Task: estimate the ωB97M-V//ωB97X-D3(BJ) result for gaseous Ga(OAc)2 (name: bis(acetato)gallium).
Answer: Ga(4s) character of the attached electron's orbital in the anion's rearranged structure 45 %, O(2p) character of the attached electron's orbital in the anion's rearranged structure 31 %, Ga(4p) character of the attached electron's orbital in the anion's rearranged structure 18 % and RMS radius of the excess-electron orbital in the rearranged anion 2.1 angstrom

Task: estimate the ωB97M-V//ωB97X-D3(BJ) result for gaseous Ga(OAc)3 (name: tris(acetato)gallium).
Answer: Ga(4s) character of the attached electron's orbital in the anion's rearranged structure 40 %, O(2p) character of the attached electron's orbital in the anion's rearranged structure 26 %, Ga(4p) character of the attached electron's orbital in the anion's rearranged structure 23 %, attached-electron orbital fraction outside the space of occupied free-atom shells at the rearranged anion geometry 6 % and RMS radius of the excess-electron orbital in the rearranged anion 1.9 angstrom